Calculated properties

Calculations on Co2RhIr (Pmm2) with DFT-PBE yield an avg. distance from Rh to its 12 NNs of 2.622 Å.
With DFT-PBE, we obtain for the Ru-Rh compound Ru₃Rh (Imm2, no. 44) an avg. distance from Rh to its 12 NNs of 2.696 Å.